[r²SCAN] Si (space group Fd-3m), interstitial Fe at the 30° Shockley partial, Burgers vector 1/6⟨112⟩, line along ⟨110⟩, glide plane (111), core structure: glide set, with its core atoms paired along the line, one defect per 15.4 Å of line: d_min(Fe–X) in bulk, X = any neighboring atom, charge state +1 = 2.41 Å, Lowdin charge of Fe, bulk defect in charge state +1 = 0.77 e, Hirshfeld moment on the Fe atom in the bulk crystal (q = +1) = 2.46 μ_B